{"formula": "AsInS2", "sg": "R3m", "xc": "PET-OMAD-S (machine-learned potential)", "remark": "doubtful: it relaxed to a cell whose proportions differ from the given one's by over 8%", "formation energy [eV atom⁻¹]": -0.18}
{"formula": "CoPt4Fe3", "sg": "I4/mmm", "xc": "SOGGA", "remark": "not the ground state; doubtful", "formation energy [eV atom⁻¹]": -0.13}
{"formula": "ordered Mg1.5Cd0.5Hf2Pd3", "sg": "Pm", "xc": "PET-OMat-S (machine-learned potential)", "formation energy [eV atom⁻¹]": -0.51}
{"formula": "MgInF5", "sg": "Immm", "xc": "HSE06", "formation energy [eV atom⁻¹]": -3.02}
{"formula": "YCuSnS3", "sg": "P21/m", "xc": "HSE06", "formation energy [eV atom⁻¹]": -1.20}
{"formula": "Y3Fe3Sn", "sg": "Cmcm", "xc": "r²SCAN", "remark": "doubtful", "formation energy [eV atom⁻¹]": -0.09}
{"formula": "Co2PdFe2", "sg": "C2/m", "xc": "r²SCAN", "remark": "doubtful: it includes the strain energy of another functional's geometry", "formation energy [eV atom⁻¹]": -0.07}
{"formula": "CuAg2O", "sg": "C2/m", "xc": "PBEsol", "formation energy [eV atom⁻¹]": -0.12}
{"formula": "InGaNSb", "sg": "P3m1", "xc": "r²SCAN", "formation energy [eV atom⁻¹]": 0.02}
{"formula": "V5RhIn2", "sg": "P-4m2", "xc": "r²SCAN", "formation energy [eV atom⁻¹]": -0.06}
{"formula": "Mn5B2Sn", "sg": "I4/mcm", "xc": "SCAN+rVV10", "remark": "doubtful: it includes the strain energy of another functional's geometry", "formation energy [eV atom⁻¹]": -0.11}
{"formula": "Zr2CoPtCu2In2", "sg": "P-4m2", "xc": "PBEsol", "formation energy [eV atom⁻¹]": -0.42}